r2SCAN+SOC gives GaAuSc (space group P-62m) a density of states within about 0.4 eV of the Fermi level of 0.288 states/eV per atom. r2SCAN gives a substitutional Pb impurity at the Al site (next to 3 Ag, 6 Al and 3 Cu) in Al₄CuAg₂ (space group R3m) (1 out of 16) a density of states within about 0.4 eV of the Fermi level of 0.313 states/eV per atom. HISS gives Mo₂TiZr₃N₆ (space group P-1) a density of states within about 0.4 eV of the Fermi level of 0.247 states/eV per atom. PBEsol predicts that a substitutional C impurity at the N site (site 1 of 4) in Nb₅Ta₃N₈ (space group P-6m2) (doped with 4.17% carbon) has a density of states within about 0.4 eV of the Fermi level of 0.224 states/eV per atom.